Simulation summary

Task: estimate the r²SCAN result for ZnNi3Fe2O8 in Cm, #8.
Answer: computed band gap 0.00 eV

Task: estimate the HSE06 result for NaSb in P2_1/c, #14.
Answer: computed band gap 0.91 eV
Experimentally, it has a band gap of 0.8 eV (monoclinic, approximate).

Task: estimate the HSE06 result for Na5TlSe4 in I222, #23.
Answer: computed band gap 2.12 eV

Task: estimate the HSE06 result for K2AlCl4F in P4/mmm.
Answer: computed band gap 6.28 eV

Q: What does HSE06 give for KSbB2O6 in Cc, #9?
A: The computed band gap is 4.98 eV.

Q: What does r²SCAN give for Ca3PCl3 in Pm-3m?
A: The computed band gap is 2.16 eV.

Task: estimate the PBE result for Li2MgPb in Fm-3m, #225.
Answer: computed band gap 0.00 eV

Q: What does PBE give for KMnCr2Te3 in P2_1/m, #11?
A: The computed band gap is 0.13 eV.